Computed values

DFT (PBEsol) gives Ga3NAs2 in I-4m2, tetragonal ((001) in-plane biaxial strain of +1%) an E(ε) − E(0) of 1.606 meV atom⁻¹ and a mean in-plane stress σ∥ (positive = tensile) of 1.407 GPa.
optB86b-vdW gives Sr2SSe in P4/mmm, tetragonal ((110) in-plane biaxial strain of -1.5%) an E(ε) − E(0) of 5.652 meV atom⁻¹ and a mean in-plane stress σ∥ (positive = tensile) of -2.100 GPa.